Computed values

- Sc2GaTe (P21/m), (001) surface: the study of adsorption in HSE06+D4 (starting from r²SCAN's structures) HSE06+D4 adsorption energy of oxygen -2.42 eV
- stannite copper cadmium tin sulfide (I-42m), (102) slab: the study of adsorption in HSE06+D4 (starting from r²SCAN+rVV10's structures) HSE06+D4 adsorption energy of oxygen 2.54 eV, HSE06+D4 adsorption energy of sulfur 0.45 eV, E_ads(O) − E_ads(S) (HSE06+D4) 2.09 eV